Calculated properties

Within r²SCAN+rVV10, the (211) surface of Ag3AuTe2 (I4132) (remark: perhaps lowered by a distortion) is found to have a surface energy of 0.51 J/m².
Experimentally, NdCrO3 (Pnma) has an ordered moment of 2.55 μB (for Cr, 4.2 K). Within r²SCAN+U, orthorhombic neodymium chromite (remark: 4f moments left out) is found to have a largest atom-resolved magnetic moment of 2.38 μB, a spontaneous magnetization of 0.00 T and an E(lowest non-FM order) − E(FM) of -46 meV per magnetic atom.
Within r²SCAN+rVV10, In(IO3)2(OH)·H2O (P-1) is found to have a magnetic moment of 0.00 μB per atom.
Experimentally, TiGeTe6 (monoclinic) has a density of 6.39 g/cm³ (single crystal, 113 K, X-ray density). TiGeTe6 (C2/m) (no spin) was studied in r²SCAN+rVV10, where its mass density equals 6.18 g/cm³ and its atomisation energy per atom equals 3.34 eV atom⁻¹.